Calculated properties

We ran rev-vdW-DF2 on an ordered monolayer of the carboxylic acid C13H26O2 (R-COOH → RCOO* + ½ H2, R = dodecyl) on pristine (0001) facet of Re (4.36 molecules per nm², 2 per cell) (remark: this kind of calculation missed its lab check; such tilts were far too large) and found that its average chain tilt angle with respect to the surface normal is 41.5 degrees.
We ran rev-vdW-DF2 on an ordered monolayer of the thiol C10H5F17S (R-SH → RS* + ½ H2, R = 1H,1H,2H,2H-perfluorodecyl) on pristine (110) facet of Cu (3.19 molecules per nm², 2 per cell) (remark: this kind of calculation missed its lab check; without the metal adatoms that real thiolates bind; such tilts were far too large) and found that its average chain tilt angle with respect to the surface normal is 40.5 degrees.